Task: estimate the r2SCAN ΔSCF result for a metal with a share of the trapped electrons at interstitial H (charge -1; with two electrons trapped on metals) in amorphous Ga-Zn-O with Ga:Zn = 2:1 (remark: not checked against measurements; a learned potential made the glass; without the cell's charged background, about 0.2 eV higher per unit of positive charge; some sites aren't minima in HSE06; most sites include a lasting rearrangement of the glass).
Answer: Ga 2p XPS binding-energy shift from the element's average in the defect-free film (mean over 39 Ga-occupied sites) -0.51 eV, minimum Ga 2p core-level shift (CLS) across 39 Ga sites, referenced to the mean Ga binding energy in the defect-free film -1.05 eV, shift in Ga 2p core-electron binding energy (ΔCEBE) from the Ga average of the film without defects, maximum of 39 gallium sites 0.01 eV, average Ga 2p binding energy shift of the 34 Ga atoms coordinated by 3 O, with respect to the Ga average in the defect-free film -0.52 eV and average Ga 2p binding energy shift of the 3 Ga atoms coordinated by 4 O, with respect to the Ga average in the defect-free film -0.42 eV